Calculated properties

Cu2Se (C2/m), same cell size and shape as Cu2Te; PBEsol+D3(BJ); density of states within about 0.2 eV of the Fermi level: 0.125 states/eV per atom